Calculated properties

[HSE06] Nb2FeB2 [P4/mbm], Ru replacing Fe (Ru_Fe), substituted fraction x = 1/6: electronic density of states near the Fermi level (within about 0.4 eV) = 0.269 states/eV per atom, spin polarization ratio near the Fermi energy = -10.73 %, net spin magnetic moment per cell = 10.74 μ_B, maximum local spin moment = 2.879 μ_B
[HSE06] Sr2MgAg [P4/mmm] (remark: doubtful: it includes the strain energy of another functional's geometry): enthalpy of formation = -0.11 eV per atom
[LAK] Ti5Ga2N3 [R-3m]: electronic density of states near the Fermi level (within about 0.4 eV) = 0.441 states/eV per atom
[r²SCAN] MgNi2O4 [C2/m] (remark: doubtful: the average over energy may be far from the value at the Fermi level itself, and can even change the other way): electronic density of states near the Fermi level (within about 0.4 eV) = 0.207 states/eV per atom
[r²SCAN+D4] In2Al4N5As [P3m1], neutral vacancy on the Al sublattice (V_Al) (site 2 of 4), periodic cell with 48 atoms: calculated energy of the lowest unoccupied state relative to the highest occupied state = 0.000 eV
[PET-OMat-S (machine-learned potential)] Ni4PdGa3 [P4/mmm]: atomic volume = 12.5 Å³ per atom
[PET-OMat-S+D3(BJ) (machine-learned potential)] Sr5N2S2 [C2/m]: enthalpy of formation = -1.35 eV per atom
[HISS] zirconium monosulfide [P4/nmm], Hf replacing Zr (Hf_Zr), substituted fraction x = 1/16: electronic density of states near the Fermi level (within about 0.4 eV) = 0.457 states/eV per atom
[PBEsol] Cd4FeOTe2Se2 [C2]: electronic density of states near the Fermi level (within about 0.4 eV) = 0.335 states/eV per atom, spin polarization ratio near the Fermi energy = -86.45 %, maximum local spin moment = 3.154 μ_B, energy of mixing ΔE_mix (reference states: Cd4FeOSe4 and Cd4FeOTe4, both in space group I-4) = 5.980 meV atom⁻¹
[r²SCAN] Sr2AuZn4Ge3 [C222], Ca replacing Sr (Ca_Sr), substituted fraction x = 1/6: electronic density of states near the Fermi level (within about 0.4 eV) = 0.276 states/eV per atom
[HSE06] ScAuZnAl [F-43m], (110)-oriented surface, 6.8 Å slab: work function = 4.06 eV
[optB88-vdW] YSc2Pd4Zn [R-3m], In replacing Zn (In_Zn), substituted fraction x = 1/4: electronic density of states near the Fermi level (within about 0.4 eV) = 0.634 states/eV per atom